Simulation summary

According to GW (G₀W₀@r2SCAN), TeSO4 (Ima2) has a calculated direct gap Eg^dir of 5.40 eV, a Z factor at the valence band edge of 0.78, a quasi-particle pole strength at the conduction band bottom of 0.81, a calculated energy gap including spin-orbit interaction of 4.95 eV and a calculated lowest direct bandgap including spin-orbit interaction of 5.17 eV. At the r2SCAN+U level, AgCrF6 (P-1) shows a calculated direct gap Eg^dir of 0.73 eV. At the DFT-HSE06 level, C4H8CdO6 (P21/c) shows a calculated direct gap Eg^dir of 6.33 eV and a calculated energy gap including spin-orbit interaction of 6.27 eV. According to DFT-HSE06, Gd2GeO5 (P2_1/c) has a calculated direct gap Eg^dir of 5.63 eV. At the DFT-HSE06 level, CdBeTe2 (Pmn2_1) shows a calculated direct gap Eg^dir of 2.30 eV, a calculated energy gap including spin-orbit interaction of 2.09 eV and a calculated lowest direct bandgap including spin-orbit interaction of 2.09 eV. At the r2SCAN+U+rVV10 level, K2MoBr4F2 (Fmmm) shows a calculated direct gap Eg^dir of 1.61 eV. According to r2SCAN+rVV10, C6HF3N4 (P2_12_12_1) has a calculated direct gap Eg^dir of 3.62 eV. At the GW (G₀W₀@r2SCAN) level, BaNd2PdO5 (P4/mbm) (remark: 4f levels left out) shows a calculated direct gap Eg^dir of 4.26 eV, a Z factor at the valence band edge of 0.75 and a quasi-particle pole strength at the conduction band bottom of 0.76. At the DFT-HSE06 level, KAgNi2F6 (P4/mmm) shows a calculated direct gap Eg^dir of 4.78 eV. At the DFT-HSE06 level, LiTbSe2 (R-3m) (remark: 4f levels left out) shows a calculated direct gap Eg^dir of 3.52 eV. At the DFT-HSE06 level, CsTlPbF4 (I4mm) shows a calculated direct gap Eg^dir of 4.04 eV, a calculated energy gap including spin-orbit interaction of 3.63 eV and a calculated lowest direct bandgap including spin-orbit interaction of 3.65 eV. At the DFT-r2SCAN level, CaCd4F10 (I4/mmm) shows a calculated direct gap Eg^dir of 4.24 eV. According to DFT-r2SCAN, KAlGe2O6 (C2/c) has a calculated direct gap Eg^dir of 4.17 eV. According to DFT-HSE06, calcium diazenide (CaN2) (I4/mmm) has a calculated direct gap Eg^dir of 1.59 eV. At the DFT-HSE06 level, thiospinel CoRh2S4 (Fd-3m) shows a calculated direct gap Eg^dir of 1.57 eV. At the r2SCAN+rVV10 level, Ba3GaS4Br (Pnma) shows a calculated direct gap Eg^dir of 3.48 eV.